Within rev-vdW-DF2, cyclo[C(O)CCHCHCCHCHCH2] adsorbed on Rh(211) is found to have a shortest bond from adsorbate O to surface Rh of 2.00 Å, a shortest bond from adsorbate C to surface Rh of 2.01 Å, a O-C bond length within the adsorbate of 1.33 Å and a longest C-C bond length within the adsorbate of 1.53 Å.